DFT results

| crystal | system | functional | remark | initial-state part of the C 1s shift (relative to C bonded to 3 H and Al in gaseous Al2Me6) [eV] |
|---|---|---|---|---|
| hydroxylated α-Al2O3(0001) (15.3 bridging OH/nm²) | C atom (in C2H6Al; bonded to 3 H and Al; C-Al 2.02 Å) of the adsorbed product of the step O-SiMe3* + Al2Me6 → O-Al2Me5* + SiMe4 (earlier: SiMe3(NMe2) binds at O-H and loses NMe2 as HNMe2), adsorbed at a surface density of 0.73 × 10¹⁴ per cm² | r2SCAN ΔSCF on r2SCAN+rVV10 geometries | not checked against measurements; the product may have lower forms | -0.08 |